Compound  System  Method  Remark  log10 surface reaction rate constant (s⁻¹, from the adsorbed state, 100 °C)  log10 surface reaction rate constant (s⁻¹, from the adsorbed state, 200 °C)  log10 surface reaction rate constant (s⁻¹, from the adsorbed state, 300 °C)  log10 surface reaction rate constant (s⁻¹, from the adsorbed state, 400 °C)
α-cristobalite SiO2(101) with 4.9 single silanols per nm²  reaction O-InMe2* + MeNH2 → O-InMe(NHMe)* + CH4 (co-reactant's ligand exchange; following O-H* + InMe3 → O-InMe2* + CH4; the grafted In is bonded to one O and one OH of the surface), 1.63 nm² cell  transition-state theory on HSE06-D3(BJ)//r2SCAN+rVV10 with a ωB97M-V cluster correction  r2SCAN+rVV10 missed its lab check on barriers  -4.1  -0.6  1.7  3.3